Calculated properties

Crystal & Symmetry & System & Theory & Remark & Defect formation enthalpy with the Fermi energy at midgap [eV] & Most stable charge state with the Fermi level at midgap [e] \\
\hline
cubic ordered In$_{0.25}$Al$_{0.75}$P & P-43m & Na$_{\mathrm{In}}$, atomically ordered alloy, each species in equilibrium with its pure elemental phase & rev-vdW-DF2 with HSE06 band edges & not checked against measurements & 2.12 & -2 \\